Crystal & Space group & Method & Formation energy [eV/atom] \\
\hline
Al2STe2 & Imm2 & PBEsol & -0.57 \\